B3PW91 predicts that Mg6TeS5 (Cm) (remark: doubtful: it includes the strain energy of another functional's geometry) has a formation energy referenced to the R-3m phases of MgTe and MgS of 7.744 meV/atom.